Task: estimate the LDA result for Cl substituting for Te (site 4 of 4) in a sheet of Ga3Te2Se (1 in 12) (remark: doubtful: the k-mesh, or the interpolation on it, may be too coarse).
Answer: work function 3.87 eV